At the r²SCAN+rVV10 level, the reaction OH* + PhPO3H2 → C6H6O3P* + H2O (PhPO3H2 = phenylphosphonic acid) on methylated amorphous SiO2 with 2.8 Si-CH3/nm² and 1.4 OH/nm² (model of SiOCH) (1.45 nm² cell) (remark: not checked against measurements; one patch of a glass that a learned potential made; the slab may have a lower form) shows a reaction energy from the separated reactants to the separated products of -0.54 eV.
At the optB88-vdW//rev-vdW-DF2 level, ligand loss from Mo(N(CH3)2)2* to give Mo(N(CH3)2)* and N(CH3)2* on Mo(110) (remark: this method puts whole depositions too far uphill) shows a ΔE_r (each adsorbed species calculated separately) of 0.59 eV.
At the r²SCAN+rVV10 level, the reaction [C2H5S]* + MoO2Cl2 → Cl* + [C2H5S]MoO2Cl at a full inhibitor layer of ethanethiol (bound by EtSH → C2H5S* + ½ H2; 5.0 per nm²) on clean TiN(100) (1.78 nm² cell) (remark: not checked against measurements; other bonds change too) shows a reaction energy from the separated reactants to the separated products of 0.03 eV.
According to r²SCAN+rVV10, the reaction Ru(EtCp)2 → C14H17Ru* + H* (by C-H scission; Ru(EtCp)2 = bis(ethylcyclopentadienyl)ruthenium) at a full inhibitor layer of ethanethiol (bound by EtSH → C2H5S* + ½ H2; 6.3 per nm²), less one molecule per cell, on clean Ru(0001) (1.57 nm² cell) (remark: not checked against measurements) has a reaction energy with the products still adsorbed, referenced to the separated reactants of -0.04 eV.
According to r²SCAN+rVV10//rev-vdW-DF2, CH3CH(CH3)CH3_ads → CH3C(CH3)CH3_ads + H_ads on silicon-terminated tetragonal WSi2(112) (remark: not checked against measurements) has a ΔE_r (each adsorbed species calculated separately) of -1.01 eV.
According to rev-vdW-DF2, the surface reaction NH3(ads) + F(ads) → NH2(ads) + HF(ads) on W(110) (remark: not checked against measurements) has a ΔE_r (each adsorbed species calculated separately) of 0.74 eV.
According to r²SCAN on r²SCAN+rVV10 geometries, the reaction Si-Si + H2O → Si-OH + H-Si of one molecule with one Si-Si bond in amorphous SiO_x (x = 1.5) in a supercell of composition Si44O66 (at one 2.42 Å bond picked for a low transition state and for a low product, with the attacked Si bonded to 2 O and 2 Si, and the leaving Si to 2 O and 2 Si at angles of 102°, 111° and 117° to the bond) (remark: the same calculation in r2SCAN+rVV10 missed its lab check on reaction energies; the glass is a bond-switching model) has an energy of reaction from the separated gas molecule and glass, negative when energetically favored of -1.30 eV.
At the rev-vdW-DF2 level, Ta(NH)F4* → TaF4* + NH* on the N-terminated ε-TaN(10-11) surface (remark: this method puts whole depositions too far uphill) shows a ΔE_r (each adsorbed species calculated separately) of -0.40 eV.
According to r²SCAN+rVV10//rev-vdW-DF2, the reaction Ru(acac)(CO)* → Ru(acac)* + CO* on Ru/Si-terminated CsCl-type RuSi(110) (acac: acetylacetonate) (remark: this method puts whole depositions too far uphill) has a ΔE_r (each adsorbed species calculated separately) of 0.55 eV.
At the rev-vdW-DF2 on r²SCAN+rVV10 geometries level, the reaction Si-O + HF → Si-F + H-O of one molecule with one Si-O bond in amorphous Si40O40N18C10H14 cell representing SiOCN with 11 at.% H (at one 1.66 Å bond picked as typical, with the attacked Si bonded to 2 O, 1 N and 1 C, and the leaving O to 2 Si at an angle of 120° to the bond) (remark: the same calculation in r2SCAN+rVV10 missed its lab check on reaction energies; the glass is a bond-switching model; the attacked bond doesn't fully break) shows an energy of reaction from the separated gas molecule and glass, negative when energetically favored of 0.45 eV.
According to r²SCAN+rVV10, the reaction [C5H7O2]* + WCl5 → Cl* + [C5H7O2]WCl4 at a full inhibitor layer of acetylacetone (enol) (bound by Hacac + NH2* → C5H7O2* + NH3; 3.4 per nm²) on amorphous Si3N4 with 4.3×10¹⁴ cm⁻² NH2 and 4.3×10¹⁴ cm⁻² NH (1.16 nm² cell) (remark: not checked against measurements; its edge-sharing tetrahedra may be unusually reactive; one patch of a glass that a learned potential made; the slab has a lower form) has a reaction energy with the products still adsorbed, referenced to the separated reactants of 0.09 eV and a reaction energy from the separated reactants to the separated products of -0.99 eV.
At the RPBE//rev-vdW-DF2 level, the reaction COOH* → CO2* + H* on Si-terminated IrSi(011) (axes b < a < c) (remark: not checked against measurements) shows a ΔE_r (each adsorbed species calculated separately) of -0.11 eV.